{"formula": "O vacancy with 2 N replacing 2 neighboring O near the a-SiO2/a-InGaZnO4 interface (model 2)", "case": "0.5 Å into the a-InGaZnO4 from interface 2", "xc": "HISS", "remark": "one site in one model; involves a charge at which two N have bonded as N2 or its anion; the defect moves or rebonds away from this site; a nearby site is lower; a lower state of another sort isn't counted; includes a wider rearrangement of the stack; an unsure charge correction; the same calculation in HSE06 missed its lab check", "(+5/+3) charge transition level above the VBM of amorphous InGaZnO4 [eV]": 1.96}
{"formula": "V_O + N near the interface of a-Al2O3 on a-InGaZnO4", "case": "1.2 Å into the a-Al2O3 from interface 1", "xc": "TASK", "remark": "one site in one model; one charge is only metastable; the glass itself may hold the carrier; the passivant doesn't stay bonded at the defect; includes a wider rearrangement of the stack; an unsure charge correction; the same calculation in HSE06 missed its lab check", "(+5/+3) charge transition level above the VBM of amorphous InGaZnO4 [eV]": 0.07}
{"formula": "O_i near the a-HfO2/a-InGaZnO4 interface", "case": "1.1 Å into the amorphous HfO2 from interface 2, bonded to 1 Hf + 1 O + 1 Zn at charge +2, bonded to 3 Hf at charge -2", "xc": "TASK", "remark": "one site in one model; a metastable level in HSE06; the same calculation in HSE06 missed its lab check", "(0/-1) charge transition level above the VBM of amorphous InGaZnO4 [eV]": 1.85}